DFT results

| crystal | symmetry | method | E$_{surf}$ [J/m^2] |
|---|---|---|---|
| CuCd$_2$InS$_4$ (001) | No. 8 | r2SCAN | 0.39 |